Simulation summary

We ran r2SCAN+rVV10 shifted to the HSE06 gap on PaTl₃Po₄ (Cmmm, no. 65) and found that its calculated optical absorption onset relative to Eg is 0.47 eV, its direct absorption onset at α = 10 μm⁻¹ is 1.74 eV, its direct contribution to the absorption coefficient at 589 nm is 17 per μm and its photovoltaic efficiency limit of a 0.5 μm film from direct optical transitions is 12.1 %. We ran r2SCAN shifted to the HSE06 gap on Mg₂NbPd₃Sb₃ (Cc, no. 9) and found that its calculated optical absorption onset relative to Eg is 0.29 eV, its direct absorption onset at α = 10 μm⁻¹ is 1.12 eV, its direct contribution to the absorption coefficient at 589 nm is 51 per μm and its photovoltaic efficiency limit of a 0.5 μm film from direct optical transitions is 19.9 %.